Calculated properties

r²SCAN predicts that monoclinic TiLi11As5 (space group Cm) has a shear modulus of 30 GPa and a Young's modulus of 70 GPa. r²SCAN predicts that hexagonal elpasolite GaNaCs2F6 has a shear modulus of 20 GPa and a Young's modulus of 52 GPa. r²SCAN gives Na2SO4 (space group Fd-3m) a shear modulus of 37 GPa and a Young's modulus of 94 GPa. As measured, Na2SO4 (thenardite, Fddd) has a shear modulus of 22.3 GPa (single crystal, 298 K, isotropic aggregate value). r2SCAN+U gives orthorhombic Mn2Ba2O5 (space group Ama2) a shear modulus of 57 GPa and a Young's modulus of 142 GPa. r2SCAN+U predicts that tetragonal TiFeSbO6 (space group P4_2nm) has a shear modulus of 108 GPa and a Young's modulus of 278 GPa. r²SCAN gives NdIrSi3 (space group I4mm) a shear modulus of 70 GPa and a Young's modulus of 179 GPa. r2SCAN+rVV10 predicts that Y3AuO (space group Cmcm) has a shear modulus of 45 GPa and a Young's modulus of 116 GPa. r²SCAN gives tetragonal Al4Ag8Sr (space group I4/mmm) a shear modulus of 32 GPa and a Young's modulus of 86 GPa. r²SCAN predicts that Li5Ba3Cd2 (space group P4/mbm) has a shear modulus of 8 GPa and a Young's modulus of 20 GPa. r²SCAN predicts that HfNi5 (space group F-43m) has a shear modulus of 101 GPa and a Young's modulus of 260 GPa. r²SCAN gives hexagonal InTaHf2C2 (space group P6_3/mmc) a shear modulus of 121 GPa and a Young's modulus of 295 GPa. r²SCAN gives cubic GaPt7 (space group Fm-3m) a shear modulus of 58 GPa and a Young's modulus of 163 GPa. r²SCAN predicts that orthorhombic Ru2CaSiC (space group Cmcm) has a shear modulus of 62 GPa and a Young's modulus of 166 GPa. r²SCAN predicts that Y12MgNi6 (space group Im-3) has a shear modulus of 21 GPa and a Young's modulus of 55 GPa. r2SCAN+U gives rhombohedral CrZnF6 (space group R-3) a shear modulus of 31 GPa and a Young's modulus of 70 GPa. r²SCAN predicts that cubic Al3Ti3C (space group Fd-3m) has a shear modulus of 99 GPa and a Young's modulus of 240 GPa. r2SCAN+U predicts that rhombohedral CuLuO2 (space group R-3m) has a shear modulus of 39 GPa and a Young's modulus of 108 GPa. r²SCAN gives Ti6Ge3As2 (space group Ibam) a shear modulus of 88 GPa and a Young's modulus of 219 GPa. r²SCAN predicts that tetragonal Ir2WMg (space group P4/mmm) has a shear modulus of 131 GPa and a Young's modulus of 325 GPa. r²SCAN gives epsilon-V4Ag2O11 a shear modulus of 34 GPa and a Young's modulus of 91 GPa. r2SCAN+rVV10 gives orthorhombic ScTeSe (space group Cmcm) a shear modulus of 19 GPa and a Young's modulus of 50 GPa. r2SCAN+rVV10 gives orthorhombic ScSbO4 (space group Cmmm) a shear modulus of 100 GPa and a Young's modulus of 257 GPa. r2SCAN+U+rVV10 gives monoclinic VB2O4 (space group C2/c) a shear modulus of 134 GPa and a Young's modulus of 331 GPa. r²SCAN predicts that Sc3AlC4 (space group Immm) has a shear modulus of 136 GPa and a Young's modulus of 323 GPa.